Compound & Symmetry & Method & Compression modulus [GPa] \\
\hline
NiZnSi & P42/mmc & PBEsol & 140 \\